We ran RPBE on rescaled PBEsol geometries on a freestanding 0.86-nm-diameter nanowire oriented along the [100] direction of cubic Pt [Fm-3m] (15 atoms per repeat) and found that its N(EF) is 1.79 states/(eV atom).